Calculated properties

La2Sc2As2O (I4/mmm)
functional: DFT (r2SCAN)
bulk modulus: 92 GPa

CuLa2Mg4Ru (Amm2)
functional: DFT (r2SCAN)
reflectance (450 nm): 55 %
reflectance (550 nm): 57 %
reflectance (633 nm): 59 %
reflectance (650 nm): 59 %

CaHfPt2Ti (I-4m2)
functional: DFT (r2SCAN)
mean interband ε2 from 800 to 2500 nm: 31

BaIn8Ni2O15 (Cmc21)
functional: r²SCAN+U
mean Bader basin volume (Ba): 25.5 Å³
mean Bader basin volume (Ni): 8.9 Å³
mean Bader basin volume (In): 11.8 Å³
mean Bader basin volume (O): 13.4 Å³

Au4CuIn2La (R-3m)
functional: DFT (r2SCAN)
quadrupole coupling size (Cu): 8.22 MHz
highest NQR line (Cu): 4.11 MHz
field gradient Vzz (In): 2.91 ×10²¹ V/m²
field gradient's asymmetry (In): 0.00
quadrupole coupling size (In): 54.4 MHz
highest NQR line (In): 9.06 MHz

Ca2Rh2Zn (C2/c)
functional: DFT (r2SCAN)
unscreened plasma energy of free electrons: 2.82 eV
least unscreened plasma energy over polarisations: 2.42 eV
lowest plasmon: 7.92 eV
plasmonic quality −ε1/ε2 at 633 nm: 0.01
sunlight absorbed by an opaque piece: 46 %
daylight through a 10 nm film: 28 %

GaOSY3 (P21/m)
functional: DFT (r2SCAN)
interband ε2 (3 eV): 5.9
interband ε2 (5 eV): 4.8

Co8Mg3Zr (R3m)
functional: DFT (r2SCAN)
volume: 13.4 Å³ per atom

CuGa2Ir4Sc (P4/mmm)
functional: DFT (r2SCAN)
nearest neighbours (Ir–Cu): 2.59 Å
nearest neighbours (Ir–Ga): 2.59 Å
nearest neighbours (Sc–Ir): 2.68 Å

Cu2Sn4Y3 (C2/m)
functional: DFT (r2SCAN)
permittivity at 633 nm (ε1): 4.8
permittivity at 633 nm (ε2): 22

bustamite-type CaFeO6Si2
functional: r²SCAN+U
magnetisation: 0.39 T

B6Eu (Pm-3m)
functional: DFT (r2SCAN)
bulk modulus: 157 GPa
measured: bulk modulus = 167 GPa (single crystal, 200 K, ultrasonic)